Simulation summary

## Bi2 S1 Sc6 Se11 (space group Pm)
DFT (r2SCAN) results
remark: doubtful
harmonic mean of the directional hole effective masses: 0.576 m_e

## Hf6 Mn1 Zr2 (space group P-62m), Ti substitutional on Zr, 1 in 6
DFT (r2SCAN) results
lattice parameter along the a axis: 8.211 Å
cell length c: 3.240 Å
⟨dNN⟩ (dopant site, 11-fold coordination): 3.066 Å
change in cell volume per atom: -1.196 %

## Ag2 As1 Se3 (space group Imm2), (010) face, 12.0 Å film
PET-OMAD-S (machine-learned potential) results
surface energy: 0.2 J m-2

## Fe1 N1 S1 (space group Pmn21)
hybrid DFT (HSE06) results
calculated band gap Eg: 0.0 eV

## Ga3 Hf1 Zn3 (space group R-3m), Ni substitutional on Zn, 16.7% Ni
vdW-DF3-opt2 results
near-Fermi-level density of states (DOS, window half-width ≈ 0.4 eV): 0.470 states/eV per atom

## 1T-titanium(IV) telluride, Sb substitutional on Ti, 1 in 9
HSE06+D3(BJ) results
near-Fermi-level density of states (DOS, window half-width ≈ 0.4 eV): 0.286 states/eV per atom

## Ba1 Ge1 Ir1 Sn1 (space group P4/nmm), Pt substitutional on Ir, 1 in 8
DFT (PBEsol) results
near-Fermi-level density of states (DOS, window half-width ≈ 0.4 eV): 0.506 states/eV per atom

## N1 Nb1 Ta1 (space group P-3m1), (10-10) face, 10.7 Å film
DFT (PBEsol) results
near-Fermi-level density of states (DOS, window half-width ≈ 0.2 eV): 0.653 states/eV per atom